Calculated properties

When platinum replacing copper (Pt_{Cu}) in NiAs-type SnCu in P6₃/mmc, no. 194 (site fraction 1/16) is calculated with HISS, the density of electronic states g(E) within roughly 0.4 eV on either side of the Fermi level is 0.251 states/eV per atom. When a neutral gallium-on-titanium antisite (Ga_{Ti}) in TiPt₂Ga in Pmmn, no. 59 (periodic cell with 32 atoms) is calculated with r2SCAN, the density of electronic states g(E) within roughly 0.4 eV on either side of the Fermi level is 0.508 states/eV per atom. We ran r2SCAN+rVV10 on a neutral cobalt vacancy (V_{Co}) (4-fold site) in Zr₄Co₇Ge₆ in Im3̄m, no. 229 (periodic cell with 34 atoms) and found that its density of electronic states g(E) within roughly 0.4 eV on either side of the Fermi level is 0.524 states/eV per atom. When gallium replacing germanium (Ga_{Ge}) (6-fold site) in Ni₃Ge₂ in P2/c, no. 13 (site fraction 1/12) is calculated with HSE06, the density of electronic states g(E) within roughly 0.4 eV on either side of the Fermi level is 0.338 states/eV per atom. When PdCuSn₄ in Fmmm, no. 69 is calculated with optB88-vdW, the density of electronic states g(E) within roughly 0.4 eV on either side of the Fermi level is 0.426 states/eV per atom. We ran r2SCAN on Cu₂Cr₃TaS₈ in R3̄m, no. 166 (remark: not the ground state) and found that its density of electronic states g(E) within roughly 0.4 eV on either side of the Fermi level is 0.124 states/eV per atom, its spin polarization around the Fermi energy is 25.98 % and its highest spin magnetic moment among all atomic sites is 2.873 Bohr magnetons. We ran r2SCAN+SOC on a neutral Pt-on-Nb antisite in NbRu2Pt in P4/mmm (32-atom cell) and found that its density of electronic states g(E) within roughly 0.4 eV on either side of the Fermi level is 0.810 states/eV per atom. When a neutral tungsten vacancy (V_{W}) in TaW₂Mo₃ in P4/mmm, no. 123 (periodic cell with 24 atoms) is calculated with HSE06, the density of electronic states g(E) within roughly 0.4 eV on either side of the Fermi level is 0.528 states/eV per atom. We ran r2SCAN on a neutral strontium vacancy (V_{Sr}) in cubic perovskite strontium ferrate(IV) in Pm3̄m, no. 221 (periodic cell with 35 atoms) and found that its density of electronic states g(E) within roughly 0.4 eV on either side of the Fermi level is 0.221 states/eV per atom, its spin polarization around the Fermi energy is -11.10 %, its net spin magnetization integrated over the cell is 26.31 Bohr magnetons and its highest spin magnetic moment among all atomic sites is 3.264 Bohr magnetons. When neutral interstitial oxygen (Oᵢ) in Ba₂InGa₇ in P4̄m2, no. 115 (periodic cell with 30 atoms) is calculated with HISS, the density of electronic states g(E) within roughly 0.4 eV on either side of the Fermi level is 0.201 states/eV per atom. We ran optB88-vdW on bismuth replacing titanium (Bi_{Ti}) in MoSi2-type Ti₂Pd in I4/mmm, no. 139 (25% Bi-doped) and found that its density of electronic states g(E) within roughly 0.4 eV on either side of the Fermi level is 0.997 states/eV per atom. When ScTiN in Pnma is calculated with HSE06, the density of electronic states g(E) within roughly 0.4 eV on either side of the Fermi level is 0.511 states/eV per atom.